Simulation summary

B3LYP-D4/C-PCM run on the third transition state in the aqueous cleavage of the Ge-Sn bond of GeH3-SnH3 (a cluster model of GeSn) by HF2⁻, 3 further explicit waters, etchant at 1 mol/L, direct path with no adduct; at this point: H transfer finished: Ge-Sn distance (bond to the leaving group) = 4.229 Å, magnitude of the imaginary frequency = 972 cm-1